Computed values

CdHgTe2, (11-20) film, about 9 Å thick ({110} on the underlying cubic axes) by PBE -> electron affinity χ 4.07 eV
W2Ga5, (100) film, approx. thickness 14 Å, Ge instead of the outermost Ga by r²SCAN+rVV10 -> mean density of states in a window of roughly ±0.2 eV centred on E_F 0.480 states/eV per atom
β-zirconium monosilicide, (001) facet, 17.0 Å slab by LDA (remark: doubtful: it includes the strain energy of another functional's geometry) -> surface formation energy 2.11 J/m²
Li2AuP [#194], Cd on the Li site, 1/16 substitution by PBE -> lattice parameter a 4.316 Å, lattice parameter c 7.842 Å, mean dopant-site bond length (CN = 11) 2.897 Å, lattice volume change on a per-atom basis 1.649 %